crystal, case, method, remark, result
amorphous SiO2 with 1.4 free OH per nm², "etch step (*O)3SiF + HF(g) → (*O)2SiF2 + *OH (HF breaking the Si-O back bond, with a neighbouring group of the surface as the proton's relay), at the Si that starts bonded to F at 1.58, O at 1.63, O at 1.63 and O at 1.65 Å, whose 1.63 Å bond breaks, 1.45 nm² cell", r2SCAN+rVV10, "one patch of a glass that a learned potential made; one site of one small amorphous model; other bonds change too; the product has a lower form; the surface is metastable, as it has a lower form", change Δp in the outward component of the cell's electric dipole moment from the starting surface to the final state with products adsorbed 0.02 e Å
"Si(100)-(2×1) saturated with coadsorbed NH2 and H (one of each per dimer, NH2 in a same-side arrangement along the row)", "etch step (*Si)2(*SiH)Si(NH2) + HBr(g) → (*Si)2SiBr(NH2) + *SiH2 (HBr breaking the Si-Si dimer bond), 1.18 nm² cell", r2SCAN+rVV10, -, change in outward dipole moment per cell from the initial surface to the transition state -0.42 e Å; Hirshfeld charge at the saddle point on the Br atom taking part in the reaction -0.21 e; Hirshfeld charge at the saddle point on the H atom taking part in the reaction -0.03 e; change Δp in the outward component of the cell's electric dipole moment from the starting surface to the final state with products adsorbed -0.02 e Å
amorphous Si3N4 with 4.3 NH2 and 4.3 NH per nm², "etch step (*N)3SiF + HF(g) → (*N)2SiF2 + *NH (HF breaking the Si-N back bond), at the Si that starts bonded to F at 1.60, N at 1.73, N at 1.76 and N at 1.78 Å, whose 1.78 Å bond breaks, 1.16 nm² cell", r2SCAN+rVV10, "its edge-sharing tetrahedra may be unusually reactive; one patch of a glass that a learned potential made; one site of one small amorphous model; the surface is metastable, as it has a lower form", change Δp in the outward component of the cell's electric dipole moment from the starting surface to the final state with products adsorbed -0.06 e Å
4H-SiC(0001) covered by adsorbed hydrogen, "neutral O atom on C's site, 0.98 nm² cell", r2SCAN+rVV10, includes a rearrangement of the surface, "change in the cell's outward dipole (with O in the second atomic layer, from the slab with O in the sixth atomic layer) -0.06 e Å; change in the cell's outward dipole (with O in the fourth atomic layer, from the slab with O in the sixth atomic layer) -0.02 e Å"
H-terminated Si(001)-(2×1), "reaction SiH3CH3(g) + H* → SiH2CH3* + H2(g) (exchange with a surface group; the two bonds swap partners) at a surface Ge atom next to Ge, 2.36 nm² cell", r2SCAN+rVV10, -, change in outward dipole moment per cell from the initial surface to the transition state 0.62 e Å; TS partial charge on the reacting Ge atom (Hirshfeld partitioning) -0.07 e; TS partial charge on the reacting Si atom (Hirshfeld partitioning) 0.38 e; change in outward dipole moment per cell from the pre-reaction to the post-reaction surface (any gaseous product removed) 0.18 e Å
"Ge(100)-(2×1), with one H on each dimer atom", "etch step (*Ge)2(*GeH)GeF + HF(g) → (*Ge)(*GeH)GeF2 + *GeH (HF breaking the Ge-Ge back bond), 1.28 nm² cell", r2SCAN+rVV10, -, change in outward dipole moment per cell from the initial surface to the transition state -0.04 e Å; Hirshfeld charge at the saddle point on the F atom taking part in the reaction -0.14 e; Hirshfeld charge at the saddle point on the H atom taking part in the reaction 0.05 e; change Δp in the outward component of the cell's electric dipole moment from the starting surface to the final state with products adsorbed -0.16 e Å
"hydroxylated monoclinic ZrO2(001), with 7.5 bridging OH per nm²", "reaction O-H* + Hf(NEtMe)4 → O-Hf(NEtMe)3* + HNEtMe (first ligand exchange), 1.07 nm² cell", r2SCAN+rVV10, -, change in outward dipole moment per cell from the pre-reaction to the post-reaction surface (any gaseous product removed) 0.47 e Å
clean InP(110), "reaction AsH2C(CH3)3(g) → AsHC(CH3)3* + H* (dissociative adsorption; AsHC(CH3)3 goes to the In atom and H to the P atom) at two bonded surface atoms (bare In and bare P), 1.47 nm² cell", r2SCAN+rVV10, -, "change in outward dipole moment per cell from the initial surface to the transition state 0.41 e Å; change in the cell's outward dipole (with the products adsorbed, from the surface before the step) 0.15 e Å"
4H-SiC(000-1) slab with the remaining surface sites capped by H atoms, "reaction H(g) + F* → HF(g) (abstraction by a radical) at a surface C atom, a neighbouring C bears H, 0.98 nm² cell", r2SCAN+rVV10, -, change in outward dipole moment per cell from the initial surface to the transition state -0.11 e Å; change in outward dipole moment per cell from the pre-reaction to the post-reaction surface (any gaseous product removed) 0.16 e Å
"fluorinated bixbyite In2O3(111), with 3.4 bridging F per nm²", "etch step *InF2 + *O + HF(g) + HF(g) → *InF2-F + *O-H + HF(g) (HF splitting its H-F bond over InF2 and O, with a second HF as the proton's relay), 1.78 nm² cell", r2SCAN+rVV10, -, "change in outward dipole moment per cell after the reaction step and removal of any gaseous product, relative to the surface before the step -0.20 e Å"
slab of GaN(10-10) with one OH adsorbed at each top-layer Ga site and one H at each top-layer N site, "etch step *Ga + *OH + HI(g) → *Ga-I + H2O(g) (HI turning OH into H2O), 0.99 nm² cell", r2SCAN+rVV10, -, "change in outward dipole moment per cell after the reaction step and removal of any gaseous product, relative to the surface before the step -0.12 e Å"
H-passivated GaP(001) 2×2 surface, "reaction InCl(g) → InCl* (adsorption of a growth species), one H on each dimer, 1.18 nm² cell", r2SCAN+rVV10, -, "change in the cell's outward dipole (with the molecule adsorbed, from the slab before adsorption) 0.04 e Å"
clean AlN(0001) (2×2) Al-adatom surface, "reaction H2O(g) → OH* + H* (dissociative adsorption; OH goes to the Al rest atom and H to the Al adatom) at an adatom and the nearest rest atom (bare Al and bare Al), 1.00 nm² cell", r2SCAN+rVV10, -, "change in outward dipole moment per cell from the initial surface to the transition state 0.06 e Å; TS partial charge on the reacting O atom (Hirshfeld partitioning) -0.25 e; TS partial charge on the reacting H atom (Hirshfeld partitioning) 0.01 e; change in the cell's outward dipole (with the products adsorbed, from the surface before the step) 0.02 e Å"
amorphous Al2O3 surface with 7.2 fluorine atoms per square nanometer, "etch step *AlF2 + HF(g) → *AlF2-F + H (on 1 O) (HF splitting its H-F bond), at a site with one Al that starts bonded to F at 1.65, F at 1.72, O at 1.79 and O at 1.82 Å, 1.11 nm² cell", r2SCAN+rVV10, "one patch of a glass that a learned potential made; one site of one small amorphous model; the product has a lower form; the surface is metastable, as it has a lower form", change Δp in the outward component of the cell's electric dipole moment from the starting surface to the final state with products adsorbed 0.29 e Å
"amorphous Si2N2O surface with 1.7 NH2/nm², 3.4 OH/nm² and 3.4 NH/nm²", "etch step (*NH)2(*O)SiF + HF(g) → (*NH)(*O)SiF2 + *NH2 (HF breaking the Si-N back bond), at the Si that starts bonded to F at 1.59, O at 1.64, N at 1.69 and N at 1.71 Å, whose 1.71 Å bond breaks, 1.18 nm² cell", r2SCAN+rVV10, "its edge-sharing tetrahedra may be unusually reactive; one patch of a glass that a learned potential made; one site of one small amorphous model; the surface is metastable, as it has a lower form", change Δp in the outward component of the cell's electric dipole moment from the starting surface to the final state with products adsorbed 0.03 e Å